Computed values

When rhombohedral Ac4Ir2Cl (R-3m, No. 166) is calculated with r2SCAN+D4, the shear modulus is 16 GPa and the Young's modulus is 43 GPa.
We ran DFT (r2SCAN) on trigonal CaZrNi2As2 (P-3m1, No. 164) and found that its mean surface energy of the equilibrium shape is 1.252 J/m², its share of the equilibrium shape on its main form of face is 33 %, its flatness of the equilibrium shape is 1.07, its elongation of the equilibrium shape is 1, its sphericity of the equilibrium shape is 0.97 and its formation energy of a 5 nm particle is -0.798 eV per atom.
We ran DFT (r2SCAN) on Ca2Ni12P7 (P-6) and found that its shear modulus is 67 GPa and its Young's modulus is 178 GPa.
We ran DFT (r2SCAN) on tetragonal LaScSi (001) (I4/mmm, No. 139) and found that its surface energy is 0.62 J/m2.
When orthorhombic La5Sn2Ge (100) (Pbam, No. 55) is calculated with r2SCAN+rVV10, the surface energy is 0.94 J/m2.
When NaGdCoWO6 (P21) is calculated with hybrid DFT (HSE06), the calculated band gap is 3.57 eV.
We ran DFT (r2SCAN) on Zr2NbGe2 (P4/mbm) and found that its bulk modulus is 150 GPa.
When the (111) surface of CeIn3 (Pm-3m) is calculated with DFT (r2SCAN) (remark: on (111), next to Ce and In), the barrier to splitting adsorbed H2 in r2SCAN is 0.44 eV, the barrier to splitting gaseous H2 in r2SCAN is 0.001 eV, the energy of H2's fragments side by side in r2SCAN is -0.40 eV and the transition-state energy for splitting H2 in r2SCAN is 0.00 eV.
When Mg2Te3O8 (C2/c) is calculated with hybrid DFT (HSE06), the calculated band gap is 4.77 eV.
When orthorhombic NbWMo (113) (Fmm2, No. 42) is calculated with DFT (r2SCAN), the surface energy is 2.98 J/m2.
When Ba5Ga4Se10 (Fmm2) is calculated with the study of doping limits (r2SCAN, against HSE06's band edges), the n-type doping limit below the conduction-band bottom is 0.99 eV.
When tetragonal Ba11In6O3 (I4/mcm, No. 140) is calculated with r2SCAN+rVV10, the net moment is 0.00 μB/atom.
We ran r2SCANh on monoclinic Al15C8SbS8 (C2, No. 5) and found that its net moment is 0.00 μB/atom.
We ran hybrid DFT (HSE06) on tetragonal BeCdSi2P4 (I-42m, No. 121) and found that its calculated band gap is 1.46 eV.
When OsSn (P213) is calculated with DFT (r2SCAN), the energy of formation is 0.46 eV/atom.
When Cs2MnBr5 (P4/mmm) is calculated with r2SCAN+rVV10, the largest atomic moment is 3.77 μB, the magnetisation is 0.00 T and the lead of parallel spins over the best other order is -49 meV per magnetic atom.
When orthorhombic HfSbTe (Immm, No. 71) is calculated with r2SCAN+rVV10, the bulk modulus is 85 GPa.
We ran DFT (r2SCAN) on a neutral O vacancy (V(O)) in cubic zirconia and found that its change of the net moment by a vacancy is 0.00 μB.
When monoclinic Sc11W12MoO48 (P2/m, No. 10) is calculated with r2SCANh, the density is 7.10 g/cm³ and the energy above competing phases is 46 meV/atom.
When a single copper impurity atom in tetragonal TbTa2Os2 (I4/mmm, No. 139) is calculated with DFT-PBEsol, the heat of solution of Cu is 0.84 eV, the heat of solution of Cu at saturation is 1.15 eV, the change of volume by one atom of Cu is -2.6 Å³ and the excess of the heat at saturation over that from the element is 0.31 eV.
We ran r2SCAN+rVV10 on the (111) surface of BaZn2Sb2 (Pnma) and found that its surface energy is 0.69 J/m2.
We ran r2SCAN+rVV10 on monoclinic TeSe4 (001) (Cc, No. 9) (remark: may be polar) and found that its surface energy is 0.30 J/m2.
When Mg5Au4Ge (P4/mmm) is calculated with DFT (r2SCAN), the energy of formation is -0.49 eV/atom.
When the (100) surface of La11Ga20SbO48 (F222) is calculated with DFT (r2SCAN) (remark: may be polar), the surface energy is 1.61 J/m2.